1. cleavage of chlorine from surface-bound AlCl₃I, with AlCl₂I and Cl both staying adsorbed, on θ-CuAl₂(001) terminated by aluminum: harmonic transition-state theory on RPBE//rev-vdW-DF2 log10 of the forward rate constant in s⁻¹ at 200 °C 10.9, log10 of the forward rate constant in s⁻¹ at 300 °C 11.2, log10 of the forward rate constant in s⁻¹ at 400 °C 11.5, log10 of the backward rate constant in site⁻¹ s⁻¹ at 300 °C and unit coverages 7.8
2. interstitial O in amorphous In-Ga-Zn oxide (In:Ga:Zn = 4:2:3): HISS (remark: a learned potential made the glass; not checked against measurements, and a related check on crystals missed) standard deviation among sites of the thermodynamic charge transition level (0/-2) 0.34 eV, standard deviation over sites of the (0/-2) transition level above the valence band maximum 0.32 eV
3. a-In–Ga–Zn–O with cation ratio In:Ga:Zn = 2:3:1, Ga atom (bonded to 4 O at 1.79 to 1.88 Å) (the higher in coupling of 2 such), defect-free, quenched sample 2: LAK on r2SCAN geometries (remark: such values missed their lab check; a learned potential made the glass) C_Q(⁷¹Ga) -23.0 MHz
4. Ta₂Be [I4/mcm], (001) top surface, current along [100], single crystal with fully diffuse surfaces: r2SCAN + a Boltzmann size-effect model (remark: not checked against measurements; its bulk resistivity comes from a calculation that missed its lab check) resistivity of a 5 nm wide square wire at 295 K 60.2 micro-ohm cm, resistivity of a 10 nm wide square wire at 295 K 47.7 micro-ohm cm, resistivity of a 20 nm wide square wire at 295 K 41.6 micro-ohm cm